Calculated properties

crystal & symmetry & method & remark & E$_{form}$ [eV per atom] \\
\hline
BeRuSi & I4mm & DFT (PBEsol) & - & -0.62 \\
Nb$_{3}$B$_{4}$ & Immm & rMS-RPBEl & - & -0.81 \\
TlKIn$_{2}$O$_{2}$ & Cm & optB88-vdW & - & -1.10 \\
Co2PtCu4 & Imm2 & BEEF-vdW & doubtful: it includes the strain energy of another functional's geometry & 0.11 \\
AlGa3P4 & P3m1 & vdW-DF & doubtful: it includes the strain energy of another functional's geometry & -0.49 \\
Cs2SiS3 & C2/m & DFT (r2SCAN) & - & -1.35 \\
Co$_{3}$AgAu$_{3}$ & I4mm & DFT (PBEsol) & - & 0.10 \\
BeHg2Zn2Se5 & R3m & MS0 & doubtful: it includes the strain energy of another functional's geometry & -0.47 \\
Ga$_{2}$AlN$_{2}$As & P3m1 & hybrid DFT (HSE06) & doubtful: it includes the strain energy of another functional's geometry & -0.40 \\
La$_{3}$Sn$_{4}$Ge$_{2}$ & C2/m & DFT (PBEsol) & - & -0.64 \\
Hf$_{3}$FeCo$_{2}$ & P$\bar{3}$m1 & DFT (r2SCAN) & doubtful: it includes the strain energy of another functional's geometry & -0.36 \\
Co2Cu4AgAl & Pmm2 & DFT (r2SCAN) & doubtful: it includes the strain energy of another functional's geometry & 0.09 \\
Cs$_{2}$Na$_{2}$HfSe$_{4}$ & C222 & PET-OMat-S (machine-learned potential) & - & -1.28 \\
Ti3Ga3Al2 & Pmmm & DFT (r2SCAN) & - & -0.48 \\
BaCaAg2Te2F2 & P4mm & DFT (LDA) & - & -2.07 \\
W2Mo3Ni & Pmmm & r2SCAN+rVV10 & - & 0.38 \\
SbBSe & R-3m & mBEEF & doubtful: it includes the strain energy of another functional's geometry & 0.55 \\
Li$_{3}$SeH & Pm$\bar{3}$m & DFT (LDA) & - & -1.05 \\
Ga$_{5}$Bi$_{2}$AsSb$_{2}$ & I$\bar{4}$m2 & hybrid DFT (HSE06) & doubtful: it includes the strain energy of another functional's geometry & -0.18 \\
Sr$_{2}$Ag$_{2}$SeTeF$_{2}$ & Cmm2 & DFT (PBEsol) & - & -2.00 \\
Cu$_{4}$HF$_{3}$ & Pm$\bar{3}$m & DFT (PBEsol) & - & -0.40 \\
Li$_{2}$CaGe & Fm$\bar{3}$m & vdW-DF-C09 & - & -0.50 \\
Y$_{2}$CoCrO$_{6}$ & R$\bar{3}$ & DFT (r2SCAN) & doubtful & -2.80 \\
WSnS2Se2 & R3m & MS1 & doubtful: it includes the strain energy of another functional's geometry & -0.21 \\
Tl$_{2}$CoSnTe$_{4}$ & I$\bar{4}$2m & SOGGA & doubtful: it includes the strain energy of another functional's geometry & -0.01 \\
BeHg3S4 & P-43m & hybrid DFT (HSE06) & doubtful: it includes the strain energy of another functional's geometry & -0.40 \\
ordered NiMoSi$_{1.5}$Ge$_{0.5}$ & P4mm & DFT (r2SCAN) & - & -0.08 \\
Mg$_{5}$VO$_{6}$ & C2/m & DFT (r2SCAN) & - & -2.89 \\
Ga$_{4}$Al$_{3}$As$_{7}$ & R3 & vdW-DF-C09 & doubtful: it includes the strain energy of another functional's geometry & -0.39 \\
YSc$_{4}$Pt$_{5}$ & P4/mmm & DFT (PBEsol) & - & -1.19 \\
V$_{2}$MoSi$_{2}$ & P4/mbm & DFT (PBEsol) & - & -0.49 \\
Sr$_{3}$Ta$_{2}$HfO$_{9}$ & P$\bar{3}$m1 & DFT (r2SCAN) & - & -3.28 \\